Compound & Symmetry & Functional & Remark & Result \\
\hline
Ba2TiOF6 & C2/m, No. 12 & r2SCAN+U+rVV10 & - & smallest vertical gap to the next band up among states near the conduction band edge 0.06 eV; minimum directional electron effective mass 8.00 m_e; absolute CBM offset between spin channels 0.00 eV; energy separation to the next conduction band at the CBM 0.13 eV; closest approach in energy of the top valence band to the next lower band around the VBM 0.02 eV; magnitude of the exchange splitting of the valence band edge 0.00 eV \\
rock-salt YN & Fm-3m, No. 225 & DFT (r2SCAN) & or more & smallest vertical gap to the next band up among states near the conduction band edge 5.00 eV; energy separation to the next conduction band at the CBM 5.00 eV \\